polar orthorhombic hafnia (#29), Si_Hf-Hᵢ, charge 0, spin 1/2, about C1 symmetry, nucleus: Si with 3 O at 1.64 to 1.66 Å and 1 H at 1.88 Å, part of the defect and with the most spin by PBEsol on HSE06 geometries (remark: this charge is never the stable one; the electron may be partly the host's own; the isotropic part lacks core polarization) → A_iso(²⁹Si) -1041 MHz, anisotropic ²⁹Si hyperfine constant b (A∥ = a + 2b) -50.7 MHz
α-quartz silica, C_Si-Kᵢ, charge 0, spin 1/2, about C1 symmetry, nucleus: Si with 4 O at 1.60 to 1.62 Å, 2.86 Å from the atom with the most spin by DD-PBE0 on HSE06 geometries (remark: the isotropic part lacks core polarization) → A_iso(²⁹Si) -36.6 MHz, anisotropic ²⁹Si hyperfine constant b (A∥ = a + 2b) -3.09 MHz
hafnon (hafnium silicate), B_Si-Hᵢ, charge -1, spin 1/2, about C1 symmetry, nucleus: Si with 4 O at 1.65 to 1.69 Å, 2.49 Å from the atom with the most spin by HSE06 (remark: this charge is never the stable one; the isotropic part lacks core polarization) → A_iso(²⁹Si) -104 MHz, anisotropic ²⁹Si hyperfine constant b (A∥ = a + 2b) -15.7 MHz
4H-silicon carbide, Ca_Si defect, 4H polytype, charge 0, spin 1, on the quasi-cubic site of Si, about Cs symmetry, nucleus: Si with 4 C at 1.87 to 1.89 Å, 4.49 Å from the atom with the most spin, mean of 2 alike by DD-PBE0 on HSE06 geometries (remark: the isotropic part lacks core polarization) → A_iso(²⁹Si) -4.45 MHz, anisotropic ²⁹Si hyperfine constant b (A∥ = a + 2b) -1.02 MHz
hexagonal La2O3 (P-3m1), Si on La's site next to Y on La's site, charge 0, spin 1/2, about Cs symmetry, nucleus: Si with 4 O at 1.64 to 1.68 Å, 1 Y at 3.19 Å and 2 La at 3.24 Å, part of the defect, 3.19 Å from the atom with the most spin by PBEsol on HSE06 geometries (remark: this charge is never the stable one; the isotropic part lacks core polarization) → A_iso(²⁹Si) -17.3 MHz, anisotropic ²⁹Si hyperfine constant b (A∥ = a + 2b) -0.25 MHz
α-aluminum oxide, Si_Al-Zr_Al, charge +1, spin 1/2, about C1 symmetry, nucleus: Si with 6 O at 1.69 to 1.91 Å, part of the defect, 3.31 Å from the atom with the most spin by DD-PBE0 on HSE06 geometries (remark: this charge is never the stable one; the isotropic part lacks core polarization) → A_iso(²⁹Si) -64.6 MHz, anisotropic ²⁹Si hyperfine constant b (A∥ = a + 2b) -1.78 MHz
diamond cubic silicon, Reᵢ defect, charge 0, spin 1/2, about D2 symmetry, nucleus: Si with 4 Si at 2.35 to 2.39 Å and 1 Re at 2.72 Å, 2.72 Å from the atom with the most spin, mean of 2 alike, the lower in axial coupling's size of 2 such by PBEsol on HSE06 geometries (remark: not a gapped ground state in this method; rough, as it's sensitive to the k-mesh; the isotropic part lacks core polarization) → A_iso(²⁹Si) 3.53 MHz, anisotropic ²⁹Si hyperfine constant b (A∥ = a + 2b) -0.13 MHz
β-Si3N4 (P63/m), Mg on Si's site next to Si on N's site, charge -2, spin 1/2, on the N site with 3 Si at a mean 1.74 Å, about Cs symmetry, nucleus: Si with 3 N at 1.76 to 1.78 Å and 1 Si at 2.21 Å, 2.21 Å from the atom with the most spin, mean of 2 alike by r2SCAN on HSE06 geometries (remark: the isotropic part lacks core polarization) → A_iso(²⁹Si) 16.2 MHz, anisotropic ²⁹Si hyperfine constant b (A∥ = a + 2b) -2.76 MHz